| Crystal | Case | Functional | Calculated band gap [eV] |
|---|---|---|---|
| Fe₂Al | (0001) surface slab, ~10 Å slab cut parallel to the {111} planes of the cubic parent structure | HSE06 | 0.00 |